formula; space group; case; functional; result
Ca2LaYGa4Si4; No. 12; lattice parameters set to Ca2LaYAl4Si4 values; DFT-PBEsol; electronic DOS in a window of about ±0.4 eV centered on the Fermi energy 0.413 states/eV per atom
ordered Cs0.5Rb0.5MgSb0.75As0.25; No. 107; -; hybrid DFT (HSE06); ΘD (elastic) 183.6 K
Hf-Mo compound Hf11Mo; No. 71; -; hybrid DFT (HSE06); formation energy 0.08 eV/atom
ruthenium cobalt nickel silicide (RuCo2Ni2Si10); No. 160; -3.6% (0001) biaxial strain, out-of-plane dimension fixed; HISS; theoretical band-gap energy 0.00 eV